First-principles data

| formula | case | theory | remark | energy of the pre-reaction complex relative to the gas-phase molecule and the bare glass [eV] |
|---|---|---|---|---|
| porous OSG (SiCOH) with CH3/Si = 2/3 (Si27C18O45H54 cell) | reaction Si-O + NH3 → Si-NH2 + H-O of one molecule with one Si-O bond, at one 1.64 Å bond picked for a low transition state, with the attacked Si bonded to 3 O and 1 C, and the leaving O to 2 Si at an angle of 128° to the bond | PBE0-D3(BJ) on r2SCAN+rVV10 geometries | not checked against measurements; the glass is a bond-switching model | -0.08 |
| amorphous phase of Al2O3 | reaction Al-O + H2 → Al-H + H-O of one molecule with one Al-O bond, at one 1.83 Å bond picked as typical, with the attacked Al bonded to 5 O, and the leaving O to 3 Al at angles of 98° and 107° to the bond | r2SCAN on r2SCAN+rVV10 geometries | not checked against measurements; a learned potential made the glass; the search is unsure in glasses with a metal | 1.25 |
| hydrogenated a-SiCN containing 21 atom % H (Si46N32C26H28 supercell) | reaction Si-N + H2O → Si-OH + H-N of one molecule with one Si-N bond, at one 1.79 Å bond picked for a low transition state and for a low product, with the attacked Si bonded to 1 H and 3 N, and the leaving N to 3 Si at angles of 89° and 120° to the bond | r2SCAN+rVV10 | not checked against measurements; the glass is a bond-switching model; this glass's gap and easiest reactions may be those of defects | -0.70 |
| amorphous Si36O75H6 cell representing SiO2 with one OH per six silicon atoms | reaction Si-OH + NH3 → Si-NH2 + H2O of one molecule with one Si-OH bond, at one 1.61 Å bond picked as typical, with the attacked Si bonded to 4 O, and the leaving O to 1 H and 1 Si at an angle of 125° to the bond | PBE0-D3(BJ) on r2SCAN+rVV10 geometries | not checked against measurements; the glass is a bond-switching model | -0.11 |
| BPSG with an atomic ratio B:P:Si = 3:2:14 (modeled as Si28B6P4O75) | reaction B-O + HCl → B-Cl + H-O of one molecule with one B-O bond, at one 1.37 Å bond picked for a low transition state, with the attacked B bonded to 3 O, and the leaving O to 1 B and 1 Si at an angle of 127° to the bond | rev-vdW-DF2 on r2SCAN+rVV10 geometries | not checked against measurements; the glass is a bond-switching model | -0.17 |
| amorphous phase of SiO2 | reaction Si-O + CH3OH → Si-OCH3 + H-O of one molecule with one Si-O bond, at one 1.61 Å bond picked as typical, with the attacked Si bonded to 4 O, and the leaving O to 2 Si at an angle of 158° to the bond | PBE0-D3(BJ) on r2SCAN+rVV10 geometries | not checked against measurements; a learned potential made the glass | -0.26 |
| amorphous phase of La2Si2O7 | reaction La-O + H2O → La-OH + H-O of one molecule with one La-O bond, at one 2.43 Å bond picked as typical, with the attacked La bonded to 8 O, and the leaving O to 1 Si and 2 La at angles of 108° and 157° to the bond | r2SCAN on r2SCAN+rVV10 geometries | not checked against measurements; a learned potential made the glass; other bonds change too; the search is unsure in glasses with a metal | 0.19 |
| organosilica glass (SiCOH) with Si:CH3 = 3:1 (model composition Si30C10O55H30) | reaction Si-CH3 + HF → Si-F + CH4 of one molecule with one Si-CH3 bond, at one 1.84 Å bond picked as typical, with the attacked Si bonded to 3 O and 1 C, and the leaving C to 3 H and 1 Si at angles of 111°, 111° and 111° to the bond | rev-vdW-DF2 on r2SCAN+rVV10 geometries | not checked against measurements; the glass is a bond-switching model | -0.52 |
| PSG with a 1:8 P:Si atomic ratio (modeled as Si32P4O74) | reaction Si-O + HF → Si-F + H-O of one molecule with one Si-O bond, at one 1.62 Å bond picked for a low transition state, with the attacked Si bonded to 4 O, and the leaving O to 2 Si at an angle of 132° to the bond | PBE0-D3(BJ) on r2SCAN+rVV10 geometries | not checked against measurements; the glass is a bond-switching model | -0.53 |
| carbon-bridged OSG (SiCOH) with bridging CH2:O = 1:3 (model Si32C16O48H32) | reaction Si-C + HCl → Si-Cl + H-C of one molecule with one Si-C bond, at one 1.85 Å bond picked as typical, with the attacked Si bonded to 2 O and 2 C, and the leaving C to 2 H and 2 Si at angles of 110°, 110° and 111° to the bond | r2SCAN on r2SCAN+rVV10 geometries | not checked against measurements; the glass is a bond-switching model | -0.28 |
| non-crystalline SiC hydrogenated to 42 at.% H (cell formula Si40C44H60) | reaction Si-H + NH3 → Si-NH2 + H2 of one molecule with one Si-H bond, at one 1.5 Å bond picked for a low transition state, with the attacked Si bonded to 1 H and 3 C, and the leaving H to 1 Si | rev-vdW-DF2 on r2SCAN+rVV10 geometries | not checked against measurements; the glass is a bond-switching model | -0.20 |
| Si44N62H26 model of a-SiN:H with 20% hydrogen content | reaction Si-H + HBr → Si-Br + H2 of one molecule with one Si-H bond, at one 1.47 Å bond picked as typical, with the attacked Si bonded to 1 H and 3 N, and the leaving H to 1 Si | PBE0-D3(BJ) on r2SCAN+rVV10 geometries | not checked against measurements; the glass is a bond-switching model | 0.36 |
| hydrogenated amorphous silicon carbonitride (SiCN:H) with 39% H (modelled as Si36N22C28H54) | reaction Si-CH3 + NH3 → Si-NH2 + CH4 of one molecule with one Si-CH3 bond, at one 1.87 Å bond picked as typical, with the attacked Si bonded to 2 N and 2 C, and the leaving C to 3 H and 1 Si at angles of 110°, 111° and 113° to the bond | PBE0-D3(BJ) on r2SCAN+rVV10 geometries | not checked against measurements; the glass is a bond-switching model | 0.25 |
| amorphous Na2Si2O5 | reaction Na-O + H2O → Na-OH + H-O of one molecule with one Na-O bond, at one 2.48 Å bond picked for a low transition state, with the attacked Na bonded to 4 O, and the leaving O to 1 Si and 3 Na at angles of 96°, 120° and 121° to the bond | r2SCAN+rVV10 | not checked against measurements; a learned potential made the glass; other bonds change too; the search is unsure in glasses with a metal; includes a lasting rearrangement of the glass | -1.26 |
| amorphous phase of CaMgSi2O6 | reaction Mg-O + H2O → Mg-OH + H-O of one molecule with one Mg-O bond, at one 2.1 Å bond picked for a low transition state, with the attacked Mg bonded to 4 O, and the leaving O to 1 Si, 1 Mg and 2 Ca at angles of 92°, 97° and 110° to the bond | r2SCAN+rVV10 | not checked against measurements; a learned potential made the glass; other bonds change too; the search is unsure in glasses with a metal; includes a lasting rearrangement of the glass | -0.55 |
| amorphous phase of HfSiO4 | reaction Si-O + H2O → Si-OH + H-O of one molecule with one Si-O bond, at one 1.59 Å bond picked for a low transition state, with the attacked Si bonded to 4 O, and the leaving O to 1 Si and 1 Hf at an angle of 117° to the bond | PBE0-D3(BJ) on r2SCAN+rVV10 geometries | not checked against measurements; a learned potential made the glass; other bonds change too; the search is unsure in glasses with a metal | -1.67 |